Computed values

According to r²SCAN+rVV10, CdV2Te4 (C2/m) (in the unit cell of MgV2Te4) has a total magnetic moment per atom of 0.6 μB per atom. According to r²SCAN, MgLuAlO4 (Imma) has a calculated lowest direct bandgap of 3.776 eV. At the HSE06 level, ordered Cs0.5Rb0.5AgTe (P-3m1) (in the unit cell of CsKAg2Te2) shows a calculated energy gap of 1.4 eV. According to HSE06, Ga3B2As5 (R3m) has a calculated lowest direct bandgap of 0.784 eV.